Simulation summary

We ran PET-OMat-S (machine-learned potential) on Cu<sub>3</sub>TaSe<sub>3</sub>S (space group No. 160) and found that its energy of formation is -0.55 eV/atom.